DFT results

Calculations on monoclinic AgCO$_3$ in C2/c, no. 15 with HSE06 yield a largest sphere-integrated Ag moment magnitude of 0.52 μ_B.

With r2SCAN, we obtain for YWN3 in Pmc21 a calculated derivative of the smallest direct gap with respect to ln V of 2.14 eV and a bulk modulus (K) of 150 GPa.